formula	case	theory	remark	quadrupole coupling C_Q of ¹⁷O [MHz]
amorphous In-Ga oxide (In:Ga = 1:5)	O atom (bonded to 3 Ga at 1.86 to 2.18 Å), defect-free, quenched sample 2	LAK on r²SCAN geometries	such values missed their lab check; a learned potential made the glass	4.44